Simulation summary

At the r²SCAN molecular dynamics level, the recoil ejection of GeH from the surface of H-terminated Ge(100)-(2×1) (one H per dimer atom) (kick along the outward normal to the group GeH as a whole, which has 3 Ge-Ge bonds to the surface and whose Ge lies 1.45 Å below the highest atom, 1.28 nm² cell at 0 K, one trajectory after a recoil of 8.04 eV) shows an E_kin,⊥(GeH) at t = 121.57 fs of 1.38 eV, an E_kin,⊥(GeH) at t = 149.39 fs of 1.09 eV and an E_kin,⊥(GeH) at t = 181.88 fs of 0.82 eV.